First-principles data

formula	space group	theory	minimum distance from Pt to its nearest neighbors [Å]	distance from platinum to the furthest atom in its first coordination sphere [Å]
monoclinic Li₂PtO₃ (lithium platinate)	C2/m	r2SCAN	2.026	2.035
monoclinic Ta₂Nb₂Pt	Cm	r2SCAN	2.831	3.400